| Compound | Symmetry | System | Theory | Calculated Eg (direct) [eV] | Density ρ [g/cc] | expt. |
|---|---|---|---|---|---|---|
| Bi2O3 (bismuth oxide) | I2_13 | NSP calculation | DFT-HSE06 | 3.36 | 8.45 | Bi2O3 (monoclinic, P21/c): density = 9200 kg/m³; Bi2O3 (β, tetragonal, P-421c): band gap = 2.58 eV |